[r2SCAN] polar orthorhombic (Pca21) HfO2 with Y on 6.25% of the cation sites and compensating vacancies on 1.56% of the O sites, with the dopants filling adjacent cation planes in turn, normal to the polar phase's c axis, stress-free, Hf30Y2O63 cell, uniform polarization reversal with oxygen crossing the cation planes, through Pbcm (remark: not checked against measurements): switching barrier = 166.5 meV per formula unit, energy of the reversed state relative to the start, with the dopants left in place = -0.1 meV per formula unit, spontaneous polarization (half the charge switched along c) = 67.2 μC/cm²
[HISS] O vacancy near the interface of monoclinic HfO₂(001) on amorphous SiO₂, 1.5 Å into the monoclinic HfO2 from interface 1, at a site bonded to 3 Hf, Fermi level at the VBM of monoclinic HfO2, against O2 molecules (remark: one site in one model; a lower state of another sort isn't counted; not checked against measurements): formation energy (charge +2) = -1.31 eV
[DD-r2SCAN] 4H-silicon carbide, Si–F defect pair (Si_C–Fᵢ), at the k site of C, total magnetic moment 0 μ_B for q = +3 and 1 μ_B for q = +2 (remark: one charge is never the lowest (negative U)): transition level above valence band (+3/+2) = 1.08 eV, transition level below conduction band (+3/+2) = 2.43 eV
[r2SCAN molecular dynamics] bare α-Al2O3(0001), one impact of a neutral 50 eV Ar atom, incident along the normal, aimed at a point 0.1 Å from the highest Al atom, on a line that passes 0.10 Å from Al at the top and 1.61 Å from O 0.1 Å below the top, slab at 0 K, depths below the host's highest atom, negative above it (remark: one trajectory, not a mean): kinetic energy of the slab (at 52.3 fs) = 21.84 eV, kinetic energy of the slab (at 75.3 fs) = 13.61 eV, kinetic energy of the slab (at 94.5 fs) = 13.68 eV, kinetic energy of the slab (at 112.3 fs) = 10.00 eV, kinetic energy of the slab (at 129.6 fs) = 11.49 eV, kinetic energy of the slab (at 171.8 fs) = 8.68 eV
[DD-RSH-CAM] aluminum antimonide, Cu on the Al site (remark: may be too deep; this method missed its lab check on levels): zero phonon line (electron capture at charge -1) = 1.13 eV, relaxation energy (electron capture at charge -1) = 0.12 eV, mean phonon energy (electron capture at charge -1) = 32 meV, lower bound on the Huang Rhys factor (electron capture at charge -1) = 3.8, classical barrier to nonradiative capture (electron capture at charge -1) = 2.13 eV, emission peak if radiative (electron capture at charge -1) = 1.01 eV
[ωB97M-V//ωB97X-D3(BJ)] entrance-channel complex of the gas-phase Ta(CH₃)₃(NH₂)Cl + NH₃ → Ta(CH₃)₃(NH₂)₂ + HCl protolysis, total electron spin 0 (remark: not checked against measurements): enthalpy at 298 K relative to the separated reactants = -55.8 kJ/mol
[HSE06] hexagonal La2O3 (space group P-3m1), Ti on La's site, net spin 0 μB at charge +1 and 1 μB at charge 0: mass-weighted displacement ΔQ between the charge states (+1/0) = 2.69 amu^½ Å, largest displacement of an atom between the charge states (+1/0) = 0.16 Å
[PW6B95-D3(BJ)//ωB97X-D3(BJ)] the gas-phase protolysis WCl5 + CH3CH2OH → W(CH3CH2O)Cl4 + HCl (remark: the same calculation in ωB97M-V missed its lab check on activation energies; strong spin-orbit coupling is left out): activation enthalpy at 298 K (from separated reactants, doublet path) = -12.1 kJ/mol
[rev-vdW-DF2] CHCHCHCCHCH + O → CHCHCCHCHC + OH reaction with all species adsorbed on Rh(100) (remark: not checked against measurements): reaction energy (each species adsorbed separately) = -0.19 eV
[detailed balance with unit sticking on RPBE//rev-vdW-DF2] CH₃ adsorbed on θ-CuAl₂(101) (Al/Cu-terminated) (remark: the same calculation in rev-vdW-DF2 missed its lab check on binding energies): log10 of the desorption rate constant in s⁻¹ (200 °C) = -2.3, log10 of the desorption rate constant in s⁻¹ (300 °C) = 0.8, log10 of the desorption rate constant in s⁻¹ (400 °C) = 2.9
[transition-state theory on RPBE//r2SCAN+rVV10] a-SiO₂ with 4.1 F/nm², ligand transfer F* + SOCl2 → Cl* + SOFCl, which hands Cl to a top Si atom (originally bonded to 3 O and 1 F), 1.45 nm² supercell (remark: r2SCAN+rVV10 missed its lab check on barriers; one patch of a glass that a learned potential made; the surface is metastable, as it has a lower form): log10 of the rate of crossing the barrier in s⁻¹ (from the gas at 1 Torr, per free site, 150 °C) = -29.3, log10 of the rate of crossing the barrier in s⁻¹ (from the gas at 1 Torr, per free site, 250 °C) = -23.5, log10 of the rate of crossing the barrier in s⁻¹ (from the gas at 1 Torr, per free site, 350 °C) = -19.5
[r2SCAN+rVV10] (2×1) Si(001) with H termination everywhere else, band of the symmetric Ge-H stretch of GeH3 bonded to Si (one mode per cell) at the reacting site after the step Ge2H6(g) → GeH3* + GeH3* (at the two atoms of one dimer (bare Si and bare Sn)), 2.4 nm² surface cell (remark: the product may have lower forms): mean length of the stretching bonds = 1.531 Å, Cartesian force constant between the bond's two atoms (along the bond) = 15.6 eV/Å²
[r2SCAN] (111)-oriented cubic indium antimonide surface (space group F4̄3m), Sb atom 1.47 Å beneath the outermost atom on one side of a stepped slab, thickness 18.9 Å, in-plane cell 9.27 Å × 9.27 Å, cell angle 60° (remark: may depend on the slab's thickness): Bader charge = -0.55 e, shortest Sb-In distance = 2.882 Å
[HSE06] near-interface Ga vacancy, Al₂O₃ on (0001) GaN, Al₂O₃/GaN interface 1, gallium-polar (0001) orientation of the GaN, 0.8 Å into the GaN (remark: one site in one model; a metastable level; the defect moves or rebonds away from this site; includes a wider rearrangement of the stack; a broken-symmetry spin state; this method missed its lab check): transition level above valence band of GaN (+1/0) = 1.92 eV
[r2SCAN] amorphous InGaZnO_x (In/Ga/Zn molar ratio 2/3/1), Zn atom (with a share of the trapped electrons; neighbours O at 2.04, 2.05 and 2.29 Å; nearest metal Ga at 2.54 Å; 1.56 Å from the defect) at an O vacancy with one H 2.5 Å away (charge -1; as H on metal; the missing O was bonded to 2 Ga and 1 Zn; the metals nearest to the vacant site are Ga at 1.4 Å, Zn at 1.6 Å, Ga at 2.9 Å, Ga at 3.4 Å and Zn at 3.4 Å) (remark: a learned potential made the glass; metals trap two of the electrons, and in HSE06 such forms are almost never as stable as charge +1): gain of s electrons in the atom's sphere (relative to the same atom without the defect) = 0.09
[DD-PBE0 on HSE06 geometries] monoclinic zirconia, Cl–Nb defect pair (Cl_O–Nb_Zr), charge +1, spin 1/2, on the O site with 3 Zr at a mean 2.09 Å, about C1 symmetry, nucleus: Cl with 1 Nb at 2.37 Å, 2 Zr at 2.45 to 2.62 Å and 3 O at 2.63 to 2.70 Å, part of the defect, 2.37 Å from the atom with the most spin (remark: the isotropic part lacks core polarization): isotropic ³⁵Cl hyperfine coupling a = -5.12 MHz, axial ³⁵Cl hyperfine coupling b (A∥ = a + 2b) = 1.73 MHz